crystal, symmetry, system, functional, remark, ΔEf [eV]
triclinic Mg10LaPd2 intermetallic, #2, "neutral H interstitial, 26-atom simulation cell, with respect to the elemental phases", r2SCAN+SOC, doubtful: it includes the strain energy of another functional's geometry, -0.3